Computed values

[PBEsol+D4] infinite-layer SrCuO₂: density of states within about 0.2 eV of the Fermi energy = 0.176 states/eV per atom, mean Fermi speed = 6.785 10⁵ m/s
[GGA-PBEsol] TaMo6 [R-3m], +1% biaxial strain in the (0001) plane: density of states within about 0.2 eV of the Fermi energy = 0.517 states/eV per atom, ΔE vs. the undeformed cell = 4.030 meV atom⁻¹, direction-averaged in-plane stress σip (positive for tension) = 4.070 GPa
[optB88-vdW] LaYPdCu [Amm2]: density of states within about 0.2 eV of the Fermi energy = 0.835 states/eV per atom, mean Fermi speed = 3.578 10⁵ m/s
[r²SCAN] AgCu₂AsTe₄ [I4̄2m], -1.6% biaxial strain in the (001) plane: density of states within about 0.2 eV of the Fermi energy = 0.226 states/eV per atom, ΔE vs. the undeformed cell = 2.659 meV atom⁻¹, direction-averaged in-plane stress σip (positive for tension) = -0.926 GPa
[r²SCAN] Pb2GeSi7 [Imm2]: density of states within about 0.2 eV of the Fermi energy = 0.044 states/eV per atom
[LDA] MnTeF [P3m1] (remark: not the ground state): density of states within about 0.2 eV of the Fermi energy = 0.382 states/eV per atom, mean Fermi speed = 4.953 10⁵ m/s, electron spin polarization in an energy window around EF = 45.35 %, max. atomic spin moment ms = 3.792 μB, polycrystalline shear modulus in the Voigt-Reuss-Hill approximation = 12.49 GPa, E_Hill = 34.67 GPa
[r²SCAN] Nb2MoS5Se [Cm]: density of states within about 0.2 eV of the Fermi energy = 0.292 states/eV per atom
[HISS+SOC] BaAuZn₂Ga [Imm2], at 2 GPa: density of states within about 0.2 eV of the Fermi energy = 0.370 states/eV per atom
[r²SCAN] TaAu [P4/nmm]: density of states within about 0.2 eV of the Fermi energy = 1.001 states/eV per atom, mean Fermi speed = 3.010 10⁵ m/s
[AM05] Nb₃Cu [Pm3̄n]: density of states within about 0.2 eV of the Fermi energy = 1.403 states/eV per atom
[WC] ZrTiNSe [P-6m2]: density of states within about 0.2 eV of the Fermi energy = 0.427 states/eV per atom
[GGA-PBEsol] InLaPt₂Al₂ [P3̄m1]: density of states within about 0.2 eV of the Fermi energy = 0.509 states/eV per atom, polycrystalline shear modulus in the Voigt-Reuss-Hill approximation = 40.26 GPa, E_Hill = 107.6 GPa, elastic stiffness coefficient c11 = 199.1 GPa, elastic stiffness coefficient c12 = 106.5 GPa, elastic stiffness coefficient c13 = 76.27 GPa
[GGA-PBEsol] MgNbAl₄ [F4̄3m]: density of states within about 0.2 eV of the Fermi energy = 0.773 states/eV per atom, polycrystalline shear modulus in the Voigt-Reuss-Hill approximation = 68.68 GPa, E_Hill = 169.3 GPa, elastic stiffness coefficient c11 = 214.2 GPa, elastic stiffness coefficient c12 = 51.09 GPa, elastic stiffness coefficient c44 = 61.21 GPa
[r2SCAN+SOC] W₅Mo₄ [I4/mmm], at 2.5 GPa: density of states within about 0.2 eV of the Fermi energy = 0.437 states/eV per atom
[MS2] ScAlRh₂ [Fm3̄m]: density of states within about 0.2 eV of the Fermi energy = 0.115 states/eV per atom
[GGA-PBEsol] SrAlF₆ [Fm3̄m]: density of states within about 0.2 eV of the Fermi energy = 1.635 states/eV per atom
[HSE06+D3(BJ)] PtTe [R3̄m], +1.6% biaxial strain in the (0001) plane, other dimensions held: density of states within about 0.2 eV of the Fermi energy = 0.372 states/eV per atom, mean Fermi speed = 9.811 10⁵ m/s, ΔE vs. the undeformed cell = 8.513 meV atom⁻¹, direction-averaged in-plane stress σip (positive for tension) = 3.760 GPa
[SCAN+rVV10] YRe₂Ga₂C [P4/mmm]: density of states within about 0.2 eV of the Fermi energy = 0.417 states/eV per atom
[r²SCAN] Ir5Ni [P4/mmm]: density of states within about 0.2 eV of the Fermi energy = 0.935 states/eV per atom
[r²SCAN] iron monoboride (FeB) [P6̄m2], +2.25% biaxial strain in the (11-20) plane: density of states within about 0.2 eV of the Fermi energy = 0.427 states/eV per atom, mean Fermi speed = 3.731 10⁵ m/s, ΔE vs. the undeformed cell = 15.72 meV atom⁻¹, direction-averaged in-plane stress σip (positive for tension) = 13.59 GPa
[LDA] Hf₃S₃Se₂Te [P3m1], +2.25% biaxial strain in the (0001) plane: density of states within about 0.2 eV of the Fermi energy = 0.196 states/eV per atom, ΔE vs. the undeformed cell = 8.558 meV atom⁻¹, direction-averaged in-plane stress σip (positive for tension) = 2.902 GPa
[HSE] MoPtS₂Te₂ [P3m1]: density of states within about 0.2 eV of the Fermi energy = 0.384 states/eV per atom, electron spin polarization in an energy window around EF = 54.69 %, max. atomic spin moment ms = 2.166 μB
[vdW-DF-C09] WCu₄ [I4/m]: density of states within about 0.2 eV of the Fermi energy = 0.703 states/eV per atom
[GGA-PBEsol] BaIrRhO₆ [P312]: density of states within about 0.2 eV of the Fermi energy = 0.661 states/eV per atom